r2SCAN+D4 predicts that InGaSe₂ in Cc has an orientationally averaged effective hole mass (harmonic average) of 0.482 m0.
r2SCAN predicts that Mg2Hg2TeSe3 in Cm (remark: doubtful) has an orientationally averaged effective hole mass (harmonic average) of 0.310 m0.